Computed values

We ran r²SCAN on Ni2Rh3Cu (space group C2/c) and found that its average Bader volume of Ni is 10.7 Å³, its average Bader volume of Rh is 14.3 Å³ and its average Bader volume of Cu is 10.9 Å³.